Calculated properties

compound; space group; case; expt.; method; result
monoclinic Mg2Ge2AsP3; No. 5; -; -; DFT (r2SCAN); "density ρ 3.31 g cm⁻³; ΔE vs. competing phases 9 meV atom⁻¹; E_coh 3.41 eV atom⁻¹"
tetragonal Ca-Zn compound Ca5Zn3; No. 140; -; -; DFT (r2SCAN); "density ρ 2.80 g cm⁻³; ΔE vs. competing phases -2 meV atom⁻¹; E_coh 2.05 eV atom⁻¹; DOS at the Fermi level 0.89 per eV per atom"
Ir6Ga3Sn2B2; P-62m; -; -; DFT (r2SCAN); "density ρ 13.72 g cm⁻³; ΔE vs. competing phases -39 meV atom⁻¹; E_coh 5.81 eV atom⁻¹; DOS at the Fermi level 0.25 per eV per atom"
SiTeS; P-1; -; -; r²SCAN+rVV10; "density ρ 3.48 g cm⁻³; E_coh 3.84 eV atom⁻¹"
OsAsP; P2/m; -; -; DFT (r2SCAN); "density ρ 10.29 g cm⁻³; ΔE vs. competing phases 43 meV atom⁻¹; E_coh 5.19 eV atom⁻¹"
hexagonal Li-Rh compound LiRh; No. 187; -; -; DFT (PBEsol); "density ρ 7.06 g cm⁻³; ΔE vs. competing phases -11 meV atom⁻¹; DOS at the Fermi level 0.76 per eV per atom"
zircon-type scandium phosphate; -; -; density = 3.7 g/cm³ (tetragonal); DFT (r2SCAN); "density ρ 3.69 g cm⁻³; ΔE vs. competing phases -151 meV atom⁻¹; E_coh 6.29 eV atom⁻¹"
tetragonal Cs-Hg compound CsHg8; No. 139; -; -; DFT (r2SCAN); "density ρ 10.05 g cm⁻³; ΔE vs. competing phases 39 meV atom⁻¹; E_coh 0.61 eV atom⁻¹; DOS at the Fermi level 0.29 per eV per atom"
hexagonal Ti3SiN2; No. 194; -; -; DFT (r2SCAN); "density ρ 4.89 g cm⁻³; ΔE vs. competing phases 42 meV atom⁻¹; E_coh 6.23 eV atom⁻¹; DOS at the Fermi level 0.39 per eV per atom"
monoclinic Rb6Si2O7; No. 14; -; -; DFT (r2SCAN); "density ρ 3.95 g cm⁻³; ΔE vs. competing phases -30 meV atom⁻¹; E_coh 4.55 eV atom⁻¹"
rock-salt zirconium nitride; No. 225; -; density = 7.32 g/cm³ (theoretical density), cohesive energy = 7.52 eV per atom (NaCl type); DFT (r2SCAN); "density ρ 7.25 g cm⁻³; ΔE vs. competing phases 16 meV atom⁻¹; E_coh 7.17 eV atom⁻¹; DOS at the Fermi level 0.32 per eV per atom"
monoclinic Mn5C2 (manganese carbide); No. 15; -; density = 7.36 g/cm³ (X-ray); DFT (r2SCAN); "density ρ 6.85 g cm⁻³; ΔE vs. competing phases 79 meV atom⁻¹; E_coh 4.48 eV atom⁻¹; DOS at the Fermi level 0.37 per eV per atom"
BaZn2O3; Immm; -; -; DFT (r2SCAN); "density ρ 6.59 g cm⁻³; ΔE vs. competing phases 23 meV atom⁻¹; E_coh 4.28 eV atom⁻¹"
orthorhombic HfWSi (hafnium tungsten silicide); No. 62; -; -; DFT (r2SCAN); "density ρ 13.15 g cm⁻³; ΔE vs. competing phases -34 meV atom⁻¹; E_coh 6.99 eV atom⁻¹; DOS at the Fermi level 0.36 per eV per atom"
monoclinic Ag2SiS3; No. 14; -; density = 4.3988 g/cm³ (monoclinic, calculated from X-ray cell); DFT (r2SCAN); "density ρ 4.38 g cm⁻³; ΔE vs. competing phases 3 meV atom⁻¹; E_coh 3.68 eV atom⁻¹"
orthorhombic beryllium silicon nitride; No. 33; -; density = 3.24 g/cm³ (298 K, X-ray); DFT (r2SCAN); "density ρ 3.24 g cm⁻³; E_coh 5.91 eV atom⁻¹"
BiSbTe; Pnma; -; -; HSEsol; "density ρ 8.01 g cm⁻³; ΔE vs. competing phases 59 meV atom⁻¹"
hexagonal La3Si5 (lanthanum silicide); No. 190; -; -; DFT (r2SCAN); "density ρ 4.91 g cm⁻³; ΔE vs. competing phases -4 meV atom⁻¹; E_coh 5.15 eV atom⁻¹; DOS at the Fermi level 0.35 per eV per atom"
rhombohedral Zn3Al2Te6 (zinc aluminum telluride); No. 146; -; -; DFT (r2SCAN); "density ρ 5.04 g cm⁻³; ΔE vs. competing phases 18 meV atom⁻¹; E_coh 2.85 eV atom⁻¹"
Rb2SiCl6; Fm-3m; -; -; r²SCAN+rVV10; "density ρ 2.97 g cm⁻³; ΔE vs. competing phases -9 meV atom⁻¹; E_coh 3.45 eV atom⁻¹"
chalcopyrite zinc germanium phosphide; No. 122; -; density = 4.17 g/cm³ (chalcopyrite); DFT (r2SCAN); "density ρ 4.17 g cm⁻³; ΔE vs. competing phases -42 meV atom⁻¹; E_coh 3.32 eV atom⁻¹"
monoclinic nickel oxyhydroxide; No. 8; -; NiO(OH) (β): density = 4.68 g/cm³; r²SCAN+U+rVV10; "density ρ 4.71 g cm⁻³; ΔE vs. competing phases 47 meV atom⁻¹"
tetragonal CdGa2SiAs4; No. 121; -; -; DFT (r2SCAN); "density ρ 5.15 g cm⁻³; ΔE vs. competing phases 11 meV atom⁻¹; E_coh 3.18 eV atom⁻¹"
eta-Ti4Cu2O; -; spin polarisation off; -; DFT (r2SCAN); "density ρ 6.02 g cm⁻³; E_coh 5.15 eV atom⁻¹; DOS at the Fermi level 0.991 per eV per atom"